{"formula": "Ta3VCr8 intermetallic", "sg": "#115", "xc": "PET-OMat-S (machine-learned potential)", "shear modulus (Hill average) [GPa]": 66.87, "Young's modulus (Hill average) [GPa]": 183.3, "elastic constant C11 [GPa]": 327.6, "elastic constant C12 [GPa]": 186.8, "elastic constant C13 [GPa]": 193.6, "elastic constant C33 [GPa]": 318.7}
{"formula": "Sn3S4Se2", "sg": "#12", "case": "-4.5% uniaxial strain along [010], other dimensions held", "xc": "PET-MAD-S 1.6+D3(BJ) (machine-learned potential)", "energy relative to the unstrained cell [meV/atom]": 20.09, "uniaxial stress, positive in tension [GPa]": -6.307}
{"formula": "Hf3TiRh4As4", "sg": "P-43m", "xc": "DFT (r2SCAN)", "remark": "without LO-TO splitting", "top optical phonon [cm⁻¹]": 257}
{"formula": "Ca2Rh3As", "sg": "R-3m", "case": "+1% biaxial strain in the (0001) plane, other dimensions held", "xc": "DFT-PBEsol", "density of states within about 0.2 eV of the Fermi level [states/eV per atom]": 0.535, "energy relative to the unstrained cell [meV/atom]": 3.112, "mean in-plane stress, positive in tension [GPa]": 2.792}